crystal	functional	remark	result
amorphous Ge37As15Sb13Te35	r²SCAN+rVV10	a learned potential made the glass	density ρ 5.449 g/cm^3; elastic modulus 29.1 GPa; mean coordination number 3.07; bond length (mean) 2.643 Å; formation energy 0.0819 eV/atom
amorphous Zn₀.₆₂Sn₀.₃₃W₀.₀₅O₁.₄₃	r²SCAN+rVV10	a learned potential made the glass	density ρ 6.145 g/cm^3; elastic modulus 101 GPa; cation coordination number (mean) 4.89; bond length (mean) 2.012 Å; formation energy -1.70 eV/atom
amorphous Hf₀.₅₈La₀.₂₈Si₀.₀₈Ba₀.₀₆O₁.₈	r²SCAN+rVV10	a learned potential made the glass	density ρ 7.602 g/cm^3; elastic modulus 110 GPa; cation coordination number (mean) 6.33; bond length (mean) 2.256 Å; formation energy -3.68 eV/atom
amorphous In65Zn18Ga11Si6 oxide	r²SCAN with HSE06's shift	a learned potential made the glass	refractive index at a wavelength of 633 nm 2.073
amorphous Ge18P7Te75	r²SCAN+rVV10	a learned potential made the glass	density ρ 5.364 g/cm^3; elastic modulus 20.1 GPa; mean coordination number 2.55; bond length (mean) 2.686 Å; formation energy 0.0936 eV/atom
amorphous Si₀.₅N₀.₂₅O₀.₀₈H₀.₁₇ (2.467 g/cc)	r2SCAN	a learned potential made the glass	low-frequency dielectric constant 9.45
amorphous La₀.₆₁Al₀.₃₉O₁.₅	r²SCAN+rVV10	a learned potential made the glass	density ρ 5.299 g/cm^3; elastic modulus 83.1 GPa; cation coordination number (mean) 5.75; bond length (mean) 2.280 Å; formation energy -3.54 eV/atom
amorphous SiCaBaOxNy (Si:Ca:Ba = 56:32:12, O:N = 54:46)	r²SCAN+rVV10	a learned potential made the glass	density ρ 3.365 g/cm^3; elastic modulus 96.7 GPa; cation coordination number (mean) 5.04; bond length (mean) 2.187 Å; formation energy -2.27 eV/atom
amorphous Si88La12 oxide	HSE06	a learned potential made the glass	calculated band gap including tail states 5.87 eV
amorphous silicon-carbon (90 at.% Si and 10 at.% C, 2.368 g/cc)	r2SCAN	a learned potential made the glass	low-frequency dielectric constant 16.0
amorphous Al80Si12Y8 oxynitride with 39% N	r²SCAN with HSE06's shift	a learned potential made the glass	calculated E_g (Tauc) 4.59 eV; refractive index at a wavelength of 633 nm 1.866
amorphous W73Si27	r2SCAN	a learned potential made the glass	density ρ 15.41 g/cm^3; mean coordination number 12.3; bond length (mean) 2.800 Å; formation energy 0.167 eV/atom
amorphous SiAlBaOxNy (Si:Al:Ba = 70:23:7, O:N = 35:65)	r2SCAN	a learned potential made the glass	low-frequency dielectric constant 8.86
amorphous Sn₀.₆₂Si₀.₂₂Mg₀.₁₆O₁.₈₄	r²SCAN with HSE06's shift	a learned potential made the glass	refractive index at a wavelength of 633 nm 1.902
amorphous Ta₀.₃₃W₀.₃₁Ba₀.₁₉Ti₀.₁₇O₂.₂₈₅	r²SCAN with HSE06's shift	a learned potential made the glass	calculated E_g (Tauc) 4.32 eV; refractive index at a wavelength of 633 nm 1.939
amorphous Si₀.₇₄La₀.₂₆O₁.₈₇	HSE06	a learned potential made the glass	calculated band gap including tail states 5.84 eV
amorphous Ti₀.₅Nb₀.₄W₀.₁O₂.₃	r²SCAN with HSE06's shift	a learned potential made the glass	calculated E_g (Tauc) 3.95 eV; refractive index at a wavelength of 633 nm 2.309
amorphous Si₀.₇₅Ta₀.₂₅O₂.₁₂₅	a learned potential	-	density ρ 3.423 g/cm^3; number density of atoms 64.23 atoms/nm³; mean coordination number (CN) of cations 4.294
amorphous 90SiO2-10TiO2 (mol%)	HSE06	a learned potential made the glass	calculated band gap including tail states 5.55 eV
amorphous Ti₀.₃₉Ta₀.₃₅Sc₀.₂₆O₂.₀₄₅	r²SCAN+rVV10	a learned potential made the glass	density ρ 5.665 g/cm^3; elastic modulus 118 GPa; cation coordination number (mean) 5.91; bond length (mean) 2.011 Å; formation energy -3.31 eV/atom
amorphous Nb₀.₃₃Al₀.₂₉Ti₀.₂Ge₀.₁₈O₂.₀₂	r²SCAN+rVV10	a learned potential made the glass	density ρ 4.087 g/cm^3; elastic modulus 99.7 GPa; cation coordination number (mean) 5.06; bond length (mean) 1.886 Å; formation energy -2.81 eV/atom
amorphous Si67B27La6 oxynitride with 49% N	r²SCAN+rVV10	a learned potential made the glass	density ρ 2.795 g/cm^3; elastic modulus 117 GPa; cation coordination number (mean) 3.84; bond length (mean) 1.720 Å; formation energy -1.90 eV/atom
amorphous Ta31Zr27La24Si18 oxide	r²SCAN with HSE06's shift	a learned potential made the glass	calculated E_g (Tauc) 5.10 eV; refractive index at a wavelength of 633 nm 2.008
amorphous Si52Al48 oxynitride with 40% N	r2SCAN	a learned potential made the glass	low-frequency dielectric constant 8.09